Calculated properties

amorphous HfO₂ surface with an OH density of 6.7 nm⁻², reaction C6H9* + H2O → BuCCH + OH* at a full inhibitor layer of 1-hexyne (bound by BuCCH + OH* → C6H9* + H2O; 5.0 per nm²), 1.19 nm² supercell by r2SCAN+rVV10 (remark: one patch of a glass that a learned potential made; other bonds change too; the reference surface relaxed to a lower form) → H-C distance at the transition state (a bond that the reaction forms) 1.28 Å, O-Hf distance at the transition state (a bond that the reaction forms) 2.26 Å, O-H distance at the transition state (a bond that the reaction breaks) 1.30 Å, C-Hf distance at the transition state (a bond that the reaction breaks) 2.46 Å, lower bound on the transition state's imaginary frequency 581 cm-1, zero-point correction to the transition-state energy (relative to the separated reactants) -0.03 eV
hydroxylated α-cristobalite SiO₂(101) (4.9 single silanols/nm²), reaction O-H* + HfCp(NMe2)3 → O-Hf(NMe2)3* + CpH (with further changes of bonds; HfCp(NMe2)3 = (cyclopentadienyl)tris(dimethylamido)hafnium), 1.63 nm² supercell by r2SCAN+rVV10 → H-C distance at the transition state (a bond that the reaction forms) 1.38 Å, Hf-O distance at the transition state (a bond that the reaction forms) 2.22 Å, O-H distance at the transition state (a bond that the reaction breaks) 1.28 Å, lower bound on the transition state's imaginary frequency 976 cm-1